DFT results

| Compound | Space group | System | Functional | Remark | Result | experiment |
|---|---|---|---|---|---|---|
| Ru4Ge3Si | R3 | - | PET-MAD-S 1.6 (machine-learned potential) | - | V/N 14.1 Å³/atom | - |
| HfTi2TaO8 | Imm2 | - | DFT (PBEsol) | - | total magnetic moment per atom 0.08 Bohr magnetons per atom | - |
| L10 NiAu | - | spins alternating (001) planes | DFT (PBEsol) | doubtful | density of states within about 0.4 eV of the Fermi energy 1.126 states/eV per atom; spin polarization near EF -25.71 % | - |
| K₂Si₂O₅ (dipotassium disilicate) | No. 88 | - | MACE-MPA-0 (machine-learned potential) | - | formation energy -2.68 eV per atom | K2Si2O5 (phase not stated): formation enthalpy -574.7 kcal/mol, or -2.769 eV/atom (single crystal, 298 K) |